Task: estimate the LAK with a full core hole on r²SCAN geometries result for an O atom (neighbours Ga at 1.83 Å (which has 4 O), Zn at 1.92 Å (4 O), Zn at 1.93 Å (4 O)) in melt-quenched amorphous InGaZnO4 (quench rate 3 K/ps) (defect-free, melt-quenched sample 1, broadened by 1 eV, energy scale aligned to the experimental peak of ZnO) (remark: such values missed their lab check; a learned potential made the glass).
Answer: onset of the O K-edge absorption (where the cross-section reaches 0.25 Mb) 532.51 eV, centroid of the O K-edge absorption (over 528 to 548 eV) 538.45 eV, peak energy of the O K-edge absorption (1st of 2 peaks) 534.9 eV and peak energy of the O K-edge absorption (2nd of 2 peaks) 546.6 eV

Q: What does r²SCAN with a full core hole give for an O atom (neighbours Ga at 1.89 Å (which has 4 O), Ga at 1.92 Å (5 O), In at 2.29 Å (5 O), In at 2.30 Å (6 O)) in amorphous multicomponent oxide with In, Ga and Zn cations in a mole ratio of 4:2:3 (defect-free, melt-quenched sample 1, broadened by 1 eV, energy scale aligned to the experimental peak of ZnO) (remark: such values missed their lab check; a learned potential made the glass)?
A: The onset of the O K-edge absorption (where the cross-section reaches 0.25 Mb) is 532.52 eV, the centroid of the O K-edge absorption (over 528 to 548 eV) is 538.41 eV, the peak energy of the O K-edge absorption (1st of 3 peaks) is 534.3 eV, the peak energy of the O K-edge absorption (2nd of 3 peaks) is 537.4 eV and the peak energy of the O K-edge absorption (3rd of 3 peaks) is 539.7 eV.

Q: What does LAK with a full core hole on r²SCAN geometries give for an O atom (neighbours Ga at 1.86 Å (which has 4 O), Ga at 1.87 Å (4 O), Ga at 1.89 Å (5 O)) in amorphous-phase Ga2O3 (defect-free, melt-quenched sample 1, broadened by 1 eV, energy scale aligned to the experimental peak of ZnO) (remark: such values missed their lab check; a learned potential made the glass)?
A: The onset of the O K-edge absorption (where the cross-section reaches 0.25 Mb) is 533.17 eV, the centroid of the O K-edge absorption (over 528 to 548 eV) is 538.93 eV and the peak energy of the O K-edge absorption (the only peak) is 535.5 eV.

Q: What does r²SCAN with half a core hole give for an O atom (neighbours In at 2.13 Å (which has 6 O), In at 2.17 Å (5 O), In at 2.18 Å (5 O), In at 2.23 Å (6 O)) in amorphous multicomponent oxide with In, Ga and Zn cations in a mole ratio of 5:1:6 (defect-free, melt-quenched sample 1, broadened by 1 eV, energy scale aligned to the experimental peak of ZnO) (remark: such values missed their lab check; a learned potential made the glass)?
A: The onset of the O K-edge absorption (where the cross-section reaches 0.25 Mb) is 531.58 eV, the centroid of the O K-edge absorption (over 528 to 548 eV) is 538.34 eV, the peak energy of the O K-edge absorption (1st of 2 peaks) is 534.1 eV and the peak energy of the O K-edge absorption (2nd of 2 peaks) is 538.7 eV.

Q: What does r²SCAN with half a core hole give for an O atom (neighbours Ga at 1.83 Å (which has 4 O), Ga at 1.96 Å (5 O), Zn at 2.00 Å (4 O)) in amorphous multicomponent oxide with In, Ga and Zn cations in a mole ratio of 1:1:2 (defect-free, melt-quenched sample 1, broadened by 1 eV, energy scale aligned to the experimental peak of ZnO) (remark: such values missed their lab check; a learned potential made the glass)?
A: The onset of the O K-edge absorption (where the cross-section reaches 0.25 Mb) is 532.18 eV, the centroid of the O K-edge absorption (over 528 to 548 eV) is 539.24 eV, the peak energy of the O K-edge absorption (1st of 4 peaks) is 534.2 eV, the peak energy of the O K-edge absorption (2nd of 4 peaks) is 538.1 eV, the peak energy of the O K-edge absorption (3rd of 4 peaks) is 541.4 eV and the peak energy of the O K-edge absorption (4th of 4 peaks) is 547.0 eV.

Q: What does r²SCAN with half a core hole give for an O atom (of a hydroxyl; neighbours In at 2.21 Å (which has 6 O), In at 2.32 Å (6 O), In at 2.34 Å (5 O); H at 0.993 Å; 0.99 Å from the defect) at interstitial H (charge +1; as a hydroxyl; nearest metals In at 2.5 Å, Ga at 2.7 Å, In at 2.7 Å, In at 2.9 Å and Ga at 2.9 Å) in amorphous In-Ga-Zn oxide (In:Ga:Zn = 2:1:2) (1 eV broadening, energy scale calibrated to ZnO's measured peak) (remark: such values missed their lab check; a learned potential made the glass)?
A: The onset of the O K-edge absorption (where the cross-section reaches 0.25 Mb) is 533.18 eV, the centroid of the O K-edge absorption (over 528 to 548 eV) is 539.68 eV, the peak energy of the O K-edge absorption (1st of 2 peaks) is 534.7 eV and the peak energy of the O K-edge absorption (2nd of 2 peaks) is 540.2 eV.

Task: estimate the r²SCAN with half a core hole result for an O atom (neighbours Zn at 2.06 Å (which has 4 O), Zn at 2.07 Å (5 O), In at 2.07 Å (5 O), In at 2.19 Å (5 O); 2.52 Å from the defect) at an O vacancy (charge +2; the missing O was bonded to 3 In and 1 Zn; nearest metals Zn at 2.1 Å, In at 2.4 Å, In at 2.6 Å, In at 2.7 Å and Zn at 2.8 Å) in amorphous indium-zinc oxide (1:1 In:Zn) (broadening of 1 eV, energy axis shifted so the ZnO peak matches experiment) (remark: such values missed their lab check; a learned potential made the glass).
Answer: onset of the O K-edge absorption (where the cross-section reaches 0.25 Mb) 531.51 eV, centroid of the O K-edge absorption (over 528 to 548 eV) 538.59 eV, peak energy of the O K-edge absorption (1st of 4 peaks) 534.7 eV, peak energy of the O K-edge absorption (2nd of 4 peaks) 538.6 eV, peak energy of the O K-edge absorption (3rd of 4 peaks) 542.6 eV and peak energy of the O K-edge absorption (4th of 4 peaks) 545.8 eV

Task: estimate the r²SCAN with a full core hole result for an O atom (neighbours In at 2.10 Å (which has 5 O), In at 2.12 Å (5 O), In at 2.30 Å (6 O), In at 2.30 Å (6 O)) in amorphous-phase In2O3 (defect-free, melt-quenched sample 4, broadened by 1 eV, energy scale aligned to the experimental peak of ZnO) (remark: such values missed their lab check; a learned potential made the glass).
Answer: onset of the O K-edge absorption (where the cross-section reaches 0.25 Mb) 531.52 eV, centroid of the O K-edge absorption (over 528 to 548 eV) 538.19 eV, peak energy of the O K-edge absorption (1st of 3 peaks) 533.4 eV, peak energy of the O K-edge absorption (2nd of 3 peaks) 537.9 eV and peak energy of the O K-edge absorption (3rd of 3 peaks) 543.8 eV

Q: What does r²SCAN with a full core hole give for an O atom (neighbours Ga at 1.89 Å (which has 5 O), Zn at 1.99 Å (4 O), In at 2.13 Å (6 O), In at 2.48 Å (6 O)) in amorphous multicomponent oxide with In, Ga and Zn cations in a mole ratio of 1:3:6 (defect-free, melt-quenched sample 4, broadened by 1 eV, energy scale aligned to the experimental peak of ZnO) (remark: such values missed their lab check; a learned potential made the glass)?
A: The onset of the O K-edge absorption (where the cross-section reaches 0.25 Mb) is 531.74 eV, the centroid of the O K-edge absorption (over 528 to 548 eV) is 538.63 eV, the peak energy of the O K-edge absorption (1st of 3 peaks) is 533.8 eV, the peak energy of the O K-edge absorption (2nd of 3 peaks) is 537.6 eV and the peak energy of the O K-edge absorption (3rd of 3 peaks) is 540.8 eV.

Q: What does LAK with a full core hole on r²SCAN geometries give for an O atom (neighbours Ga at 1.85 Å (which has 5 O), In at 2.03 Å (4 O), In at 2.14 Å (6 O)) in amorphous multicomponent oxide with In, Ga and Zn cations in a mole ratio of 4:1:1 (defect-free, melt-quenched sample 2, broadened by 1 eV, energy scale aligned to the experimental peak of ZnO) (remark: such values missed their lab check; a learned potential made the glass)?
A: The onset of the O K-edge absorption (where the cross-section reaches 0.25 Mb) is 531.81 eV, the centroid of the O K-edge absorption (over 528 to 548 eV) is 538.42 eV, the peak energy of the O K-edge absorption (1st of 3 peaks) is 534.3 eV, the peak energy of the O K-edge absorption (2nd of 3 peaks) is 536.5 eV and the peak energy of the O K-edge absorption (3rd of 3 peaks) is 540.1 eV.

Task: estimate the r²SCAN with a full core hole result for an O atom (neighbours Zn at 1.94 Å (which has 3 O), Zn at 1.97 Å (4 O), Zn at 1.99 Å (4 O), Zn at 2.00 Å (4 O); 3.18 Å from the defect) at an O vacancy (charge 0; the missing O was bonded to 1 In, 1 Ga and 2 Zn; nearest metals Ga at 1.8 Å, Zn at 1.9 Å, Zn at 2.4 Å, In at 2.5 Å and In at 3.4 Å) in amorphous multicomponent oxide with In, Ga and Zn cations in a mole ratio of 3:1:2 (broadening of 1 eV, energy axis shifted so the ZnO peak matches experiment) (remark: such values missed their lab check; a learned potential made the glass).
Answer: onset of the O K-edge absorption (where the cross-section reaches 0.25 Mb) 531.92 eV, centroid of the O K-edge absorption (over 528 to 548 eV) 538.44 eV, peak energy of the O K-edge absorption (1st of 2 peaks) 536.8 eV and peak energy of the O K-edge absorption (2nd of 2 peaks) 541.5 eV

Q: What does r²SCAN with a full core hole give for an O atom (neighbours Zn at 1.96 Å (which has 4 O), In at 2.10 Å (5 O), Ga at 2.14 Å (5 O), In at 2.16 Å (6 O)) in amorphous multicomponent oxide with In, Ga and Zn cations in a mole ratio of 1:2:1 (defect-free, melt-quenched sample 2, broadened by 1 eV, energy scale aligned to the experimental peak of ZnO) (remark: such values missed their lab check; a learned potential made the glass)?
A: The onset of the O K-edge absorption (where the cross-section reaches 0.25 Mb) is 531.97 eV, the centroid of the O K-edge absorption (over 528 to 548 eV) is 538.36 eV, the peak energy of the O K-edge absorption (1st of 2 peaks) is 535.0 eV and the peak energy of the O K-edge absorption (2nd of 2 peaks) is 538.8 eV.

Q: What does LAK with a full core hole on r²SCAN geometries give for an O atom (neighbours Ga at 1.90 Å (which has 4 O), Ga at 1.92 Å (5 O), In at 2.07 Å (5 O)) in amorphous indium-gallium oxide (1:1 In:Ga) (defect-free, melt-quenched sample 1, broadened by 1 eV, energy scale aligned to the experimental peak of ZnO) (remark: such values missed their lab check; a learned potential made the glass)?
A: The onset of the O K-edge absorption (where the cross-section reaches 0.25 Mb) is 531.60 eV, the centroid of the O K-edge absorption (over 528 to 548 eV) is 538.76 eV, the peak energy of the O K-edge absorption (1st of 3 peaks) is 534.2 eV, the peak energy of the O K-edge absorption (2nd of 3 peaks) is 538.4 eV and the peak energy of the O K-edge absorption (3rd of 3 peaks) is 544.8 eV.

Task: estimate the r²SCAN with a full core hole result for an O atom (neighbours Ga at 1.84 Å (which has 4 O), In at 2.19 Å (6 O), In at 2.28 Å (6 O), Zn at 2.35 Å (5 O); 2.68 Å from the defect) at an O vacancy (charge +2; the missing O was bonded to 2 In and 1 Zn; nearest metals Zn at 2.2 Å, In at 2.3 Å, In at 2.7 Å, Zn at 3.2 Å and In at 3.3 Å) in amorphous In-Ga-Zn oxide (In:Ga:Zn = 5:1:3) (1 eV broadening, energy scale calibrated to ZnO's measured peak) (remark: such values missed their lab check; a learned potential made the glass).
Answer: onset of the O K-edge absorption (where the cross-section reaches 0.25 Mb) 532.03 eV, centroid of the O K-edge absorption (over 528 to 548 eV) 538.02 eV, peak energy of the O K-edge absorption (1st of 2 peaks) 534.3 eV and peak energy of the O K-edge absorption (2nd of 2 peaks) 539.1 eV

Task: estimate the r²SCAN with a full core hole result for an O atom (neighbours In at 2.17 Å (which has 6 O), In at 2.23 Å (6 O), In at 2.23 Å (6 O), In at 2.28 Å (5 O)) in amorphous multicomponent oxide with In, Ga and Zn cations in a mole ratio of 10:1:1 (defect-free, melt-quenched sample 1, broadened by 1 eV, energy scale aligned to the experimental peak of ZnO) (remark: such values missed their lab check; a learned potential made the glass).
Answer: onset of the O K-edge absorption (where the cross-section reaches 0.25 Mb) 531.31 eV, centroid of the O K-edge absorption (over 528 to 548 eV) 537.92 eV, peak energy of the O K-edge absorption (1st of 2 peaks) 533.7 eV and peak energy of the O K-edge absorption (2nd of 2 peaks) 538.3 eV

Q: What does LAK with a full core hole on r²SCAN geometries give for an O atom (neighbours Zn at 1.93 Å (which has 4 O), Zn at 1.98 Å (4 O), Zn at 2.05 Å (4 O), In at 2.22 Å (6 O); 2.14 Å from the defect) at an O vacancy (charge +2; the missing O was bonded to 3 In and 1 Zn; nearest metals Zn at 1.7 Å, In at 2.6 Å, In at 2.7 Å, In at 2.8 Å and Zn at 3.2 Å) in amorphous indium-zinc oxide (1:3 In:Zn) (broadening of 1 eV, energy axis shifted so the ZnO peak matches experiment) (remark: such values missed their lab check; a learned potential made the glass; includes a lasting rearrangement of the glass)?
A: The onset of the O K-edge absorption (where the cross-section reaches 0.25 Mb) is 531.51 eV, the centroid of the O K-edge absorption (over 528 to 548 eV) is 538.65 eV, the peak energy of the O K-edge absorption (1st of 2 peaks) is 534.0 eV and the peak energy of the O K-edge absorption (2nd of 2 peaks) is 541.7 eV.